{"compound": "amorphous 2:1:3 indium-gallium-zinc oxide", "system": "O atom (bonded to 4 In; 3.98 Å from the defect) at an O vacancy with one H 3.7 Å away (charge +1; as H on metal; the missing O was bonded to 3 In and 2 Zn; the metals nearest to the vacant site are Zn at 2.2 Å, In at 2.2 Å, In at 2.3 Å, In at 2.5 Å and Zn at 2.5 Å)", "method": "r2SCAN meta-GGA", "remark": "not checked against measurements; a learned potential made the glass; without the cell's charged background, about 0.2 eV higher per unit of positive charge; with the core hole its sign may differ", "initial-state oxygen 1s core-electron binding energy minus its mean value in the film without defects [eV]": 0.24, "defect-induced initial-state shift in the O 1s binding energy of the same atom [eV]": 0.19}